Calculated properties

[DFT-PBEsol] orthorhombic YScGaN₃ (Imm2, orthorhombic), at 5 GPa: reciprocal of the direction-averaged inverse hole effective mass = 0.447 mₑ
[DFT-r2SCAN] tetragonal TlGaTeSe (P4/mbm, tetragonal) (remark: doubtful): reciprocal of the direction-averaged inverse hole effective mass = 0.623 mₑ
[DFT-PBE] YSc2InN4 (I-4m2): reciprocal of the direction-averaged inverse hole effective mass = 0.409 mₑ
[DFT-PBE] AlSb, -4.5% biaxial strain in the (001) plane: reciprocal of the direction-averaged inverse hole effective mass = 0.176 mₑ, energy difference ΔE with respect to the unstrained lattice = 33.54 meV per atom, average of the two in-plane principal stresses (tension taken as positive) = -4.127 GPa [experiment: unstrained AlSb (F-43m): hole mass 0.4 m_e (mean value)]
[DFT-r2SCAN] trigonal Pb₆SeTe₅ (P-3m1, trigonal), +1% uniaxial strain along [11-20] (remark: doubtful): reciprocal of the direction-averaged inverse hole effective mass = 0.129 mₑ
[DFT-r2SCAN] trigonal Ga₆PAs₅ (P3m1, trigonal), -1.2% biaxial strain in the (10-10) plane: reciprocal of the direction-averaged inverse hole effective mass = 0.177 mₑ, energy difference ΔE with respect to the unstrained lattice = 3.738 meV per atom, average of the two in-plane principal stresses (tension taken as positive) = -2.105 GPa
[TPSS] cubic K₂SnCl₆ (Fm-3m, cubic) (remark: doubtful): reciprocal of the direction-averaged inverse hole effective mass = 1.789 mₑ
[r2SCAN+SOC] tetragonal B₂NP (P-4m2, tetragonal): reciprocal of the direction-averaged inverse hole effective mass = 0.307 mₑ
[DFT-PBEsol] CdMnSe2 (Pm), +3% biaxial strain in the (100) plane (remark: doubtful): reciprocal of the direction-averaged inverse hole effective mass = 0.355 mₑ
[DFT-r2SCAN] tetragonal LaNbO₄ (P-4m2, tetragonal), on the lattice of YNbO4: reciprocal of the direction-averaged inverse hole effective mass = 1.114 mₑ
[PW91] orthorhombic Ta₂O₅ (Cmmm, orthorhombic): reciprocal of the direction-averaged inverse hole effective mass = 2.268 mₑ
[DFT-PBE] orthorhombic Ba₂ScTaO₆ (Pmm2, orthorhombic) (remark: doubtful): reciprocal of the direction-averaged inverse hole effective mass = 1.702 mₑ